DFT results

Compound  Space group  Case  Method  Remark  Calculated band gap [eV]
Sc$_{2}$STe$_{2}$  R$\bar{3}$m  -  MGGAC  -  0.37
PbFeTeO$_{6}$  P312  -  r²SCAN  doubtful  0.67
Ni$_{2}$Ge$_{3}$Si  Aem2  P = 3 GPa  DFT-LDA  -  0.00
Cu$_{3}$Lu$_{3}$SeS$_{5}$  P31m  +4.5% [1$\bar{1}$00]/[11$\bar{2}$0] shear strain  GGA-PBEsol  -  1.10
Cu$_{3}$Pd$_{2}$Co$_{2}$  Imm2  uniaxially strained by +2% along [100]  HSEsol  -  0.00
SiSSe  P21/c  +2% uniaxial strain along [001]  HSE06+D3  -  3.83
WGa$_{3}$Sc$_{3}$O$_{12}$  R3  -  GGA-PBEsol  -  3.28
Pt$_{2}$Co$_{4}$Fe$_{2}$Mn  P3m1  (0001) in-plane biaxial strain of +2%  HSE  -  0.00
MgGe$_{2}$O$_{5}$  P$\bar{1}$  -  GW (G₀W₀@HSE06)  -  5.74
Ni$_{5}$Nb  F$\bar{4}$3m  P = 6 GPa  SCAN  -  0.00
Sn$_{3}$GaAg$_{2}$Ca$_{2}$  Cm  P = 0.5 GPa  r²SCAN  -  0.00
NiLa$_{2}$Se$_{4}$  Fmmm  -  PBEsol+DMFT  -  0.00